crystal & system & theory & remark & shortest bond from adsorbate Al to surface F [Å] & largest Al-Cl bond length change, adsorbed minus free molecule [Å] \\
\hline
AlMe2Cl adsorbed on amorphous SiO2 with 4.1 F per nm² & non-dissociative adsorption, θ = 0.69 nm⁻² & r²SCAN+rVV10 & one small patch, and a learned potential made the glass; the surface is metastable, as it has a lower form; at best metastable, as a reacted form is lower in r2SCAN+rVV10 & 2.13 & 0.033 \\
AlMe2Cl adsorbed on fluorinated MgO(111), with 13.1 bridging F per nm² & non-dissociative adsorption, θ = 1.09 nm⁻² & r²SCAN+rVV10 & - & 2.35 & 0.017 \\